Calculated properties

[GFN1-xTB (tight binding)] SnSi7 (P-43m), under uniaxial strain of +1.5% in the [110] direction: E(ε) − E(0) = 1.658 meV per atom, axial stress under uniaxial loading (tensile positive) = 1.558 GPa
[PBE] 2H-AuAlO2: volume per atom = 11 A^3/atom